Crystal & Theory & d$_{min}$(adatom–Fe) at the lowest-energy adsorption site [Å] & Height h at the preferred adsorption site, above the top atom of the clean surface [Å] & q$_{Bader}$ at the most stable adsorption site [e] & Adatom local spin magnetic moment, magnitude, by Hirshfeld analysis at the energetically most favorable site [μ_B] \\
\hline
Bi_1 on Fe(100) & RPBE & 2.77 & 1.75 & -0.30 & 0.08 \\